DFT results

Calculations on the (101) surface of Sc5AuAl4 [P4/mmm] (9.9 Å film) with HSE06 yield an electron work function of 3.58 eV.

Calculations on the (110) surface of Ti2Mo2Rh [I4/mmm] (4.4 Å film) with r2SCAN+SOC yield an electron work function of 4.30 eV.

Calculations on the La$_{2}$AsBi (10$\bar{1}$0) surface [R$\bar{3}$m] (7.7 Å film) with r2SCAN yield an electron work function of 3.21 eV.

Calculations on the UMoC$_{2}$ (001) surface [Pnma] (16.5 Å film) with SG4 yield an electron work function of 4.65 eV.

With HSE06, we obtain for a (110) film of La$_{5}$ScZn$_{4}$ (about 8 Å thick, with Cu for the outermost Zn) an electron work function of 2.72 eV.

Calculations on the Ta$_{2}$MoGa$_{2}$ (100) surface [P4/mbm] (10.0 Å film) with r2SCAN yield an electron work function of 4.46 eV.

With PBEsol, we obtain for the (100) surface of ReGa3 [P42/mnm] (6.5 Å film) an electron work function of 4.30 eV.

With HISS, we obtain for the (110) surface of IrCoGa2 [P4/mmm] (8.3 Å film) (remark: doubtful) an electron work function of 4.77 eV.

With HSE06+D3(BJ), we obtain for a sheet of TaSeTe [P3m1] (4 layers) (remark: doubtful) an electron work function of 4.81 eV.

Calculations on the Zr$_{3}$MoC$_{2}$N$_{2}$ (010) surface [Cm] (8.0 Å film) with TM yield an electron work function of 3.14 eV.

Calculations on the BaInP (110) surface [P4/nmm] (9.6 Å film) with HSEsol+SOC yield an electron work function of 3.61 eV.

Calculations on the Ni$_{2}$Ga$_{2}$Al (11$\bar{2}$0) surface [P$\bar{3}$m1] (8.0 Å film) with PBEsol yield an electron work function of 4.78 eV.